aqueous conversion of [La(NH3)(OH)(H2O)7]²⁺ (tricapped trigonal prismatic, singlet) to [La(NH3)(OH)(H2O)6]²⁺ (square antiprismatic, singlet), equation balanced using liquid H2O by r2SCAN-D4/SMD//B3LYP-D4 with no outer waters (remark: not checked against measurements) -> standard Gibbs energy change at 25 °C -5.6 kJ/mol
short-circuited capacitor of tetragonal P4mm KNbO₃(001) with Ir-terminated IrAl(001) electrodes, monodomain ferroelectric of 17 cation planes with NbO₂ terminations, CsCl-type IrAl epitaxially strained to it, atomically sharp interfaces, planes counted from the interface with negative bound polarization charge by r2SCAN+rVV10 (remark: not checked against measurements; the electrode is strained by up to 6.1%) -> out-of-plane polar cation-anion offset in cation plane 7 0.12 Å, out-of-plane polar cation-anion offset in cation plane 8 0.07 Å, out-of-plane polar cation-anion offset in cation plane 9 0.12 Å, out-of-plane polar cation-anion offset in cation plane 10 0.07 Å, out-of-plane polar cation-anion offset in cation plane 11 0.12 Å, out-of-plane polar cation-anion offset in cation plane 12 0.07 Å
H⁺ fragment ion production via e⁻ + RuH(PF₃)₃ → Ru(PF₃)₃ + H⁺ + 2e⁻ in the gas phase by ωB97M-V//ωB97X-D3(BJ) (remark: not checked against measurements; a ground state's spin is unsure) -> thermochemical threshold energy at 0 K 16.30 eV
cyclo[CH₂CH₂CH₂CH₂CH₂CH₂CH₂CH]* → cyclo[CH₂CH₂CH₂CH₂CH₂CH₂CHCH]* + H* on Al-terminated θ-CuAl₂(001) by r2SCAN+rVV10//rev-vdW-DF2 (remark: not checked against measurements) -> reaction energy (each species adsorbed separately) 0.10 eV
dissociative electron attachment to gas-phase C₂F₅CH₂OH yielding H⁻ and CF₃CF₂CHOH, parent molecule: 2,2,3,3,3-pentafluoro-1-propanol by PBE0-D3(BJ)//ωB97X-D3(BJ) (remark: not checked against measurements) -> thermochemical threshold energy at 0 K 3.24 eV
gaseous CrO2F2, name: difluorodioxochromium by B2GP-PLYP-D3(BJ)//ωB97X-D3(BJ) (remark: not checked against measurements; the double hybrid and the other functionals disagree; spin-contaminated) -> adiabatic electron affinity 1.84 eV, anion vertical detachment energy 1.88 eV
slab model of the orthorhombic Pca21 ZrO₂ (110) surface (free-standing, 8 cation layers), polar along c, each face carrying 3 NH₃ per 37 Å² surface cell by r2SCAN+rVV10 (remark: not checked against measurements) -> spacing between cation layers 1 and 2 (counted from the surface, mean of both faces) 1.503 Å, spacing between cation layers 2 and 3 (counted from the surface, mean of both faces) 2.096 Å, spacing between cation layers 3 and 4 (counted from the surface, mean of both faces) 1.575 Å, spacing between cation layers 4 and 5 (counted from the surface, mean of both faces) 2.069 Å
2×1-reconstructed Si(100) with each dimer atom terminated by one H, reaction Si-H* + SiH(NMe2)3 → Si-SiH(NMe2)2* + HNMe2 (ligand exchange on a hydrogen-ended surface), 1.18 nm² slab cell by r2SCAN+rVV10 -> zero-point correction to the activation barrier (from the adsorbed state) 0.13 eV, zero-point correction to the transition-state energy (relative to the separated reactants) 0.14 eV, zero-point correction to the adsorption energy before reaction 0.01 eV, zero-point correction to the reaction energy (from the separated reactants to the separated products) 0.06 eV